DFT results

compound, space group, theory, remark, result
Rb2BaSrSb2, P-4m2, SCAN+rVV10, -, mean electron mass 0.23 electron masses
F6HgRbSc, No. 149, DFT (r2SCAN), doubtful: two programs disagree under PBEsol, lattice constant c 5.727 Å
GaO6Sc3, No. 148, DD-RSH-CAM, -, theoretical band gap 7.98 eV
Ti8Al2BiSb, P-1, revTPSS, -, density of states within about 0.4 eV of the Fermi level 0.893 states/eV per atom
SSeTi, No. 31, optB86b-vdW, -, theoretical band gap 0.00 eV
pyrite-type Ir3Te8, No. 148, hybrid DFT (HSE06), -, theoretical band gap 0.00 eV
Al3Bi4GaO12, No. 2, OFR2, -, volume 11.0 Å³ per atom
CuMoNi, No. 107, hybrid DFT (HSE06), -, volume 12.5 Å³ per atom